Simulation summary

compound & symmetry & functional & remark & energy of mixing from Cu6AuSn and Pd6AuSn in the P-6m2 structure [meV/atom] \\
\hline
SnAuPd$_{5}$Cu & No. 38 & mBEEF & doubtful: it includes the strain energy of another functional's geometry & -55.21 \\